Computed values

| crystal | space group | theory | total magnetic moment per atom [Bohr magnetons per atom] |
|---|---|---|---|
| MgHfH4 | R3m | r2SCAN meta-GGA | 0.00 |
| Au2PdTe6 | #162 | r²SCAN+rVV10 | 0.00 |
| ordered SnAs0.25P0.75 | #148 | r²SCAN+rVV10 | 0.00 |
| Cd4Mg2YLiTe8 | #164 | r²SCAN+rVV10 | 0.00 |
| CdCaBaSb2 | #36 | r²SCAN+rVV10 | 0.00 |
| WNb7Li7O24 | #146 | r²SCANh | 0.00 |
| rhombohedral antimony | #166 | optB86b-vdW | 0.00 |
| BiLuS3 | #62 | r2SCAN meta-GGA | 0.00 |
| BiSbSe3 | P2/m | r²SCAN+rVV10 | 0.00 |
| Bi3Te2S2 | #12 | r²SCAN+rVV10 | 0.00 |
| Ti2LaCaO5N | #7 | r2SCAN meta-GGA | 0.00 |
| ordered Ga0.2Al0.8P | #44 | r²SCAN+rVV10 | 0.00 |